r²SCAN predicts that wolframite-type MgMoO4 [P2/c] has an electron effective mass m* of 1.82 m_0.
HSE06 predicts that TlO3Br [R3m] has an electron effective mass m* of 2.08 m_0.
r²SCAN predicts that KCaAs [P4/nmm] has an electron effective mass m* of 0.27 m_0.
r²SCAN predicts that PbSnSSe [Cm] has an electron effective mass m* of 0.26 m_0.
LDA gives NbVO5 [P21/m] (remark: doubtful) an electron effective mass m* of 1.04 m_0.
rev-vdW-DF2 predicts that Ag2CdSiS3Te [Cm] has an electron effective mass m* of 0.14 m_0.
r²SCAN gives AlGa5Si6P6 [Cm] (remark: doubtful) an electron effective mass m* of 0.34 m_0.
PBEsol predicts that BeZnSn2As4 [I-4] has an electron effective mass m* of 0.04 m_0.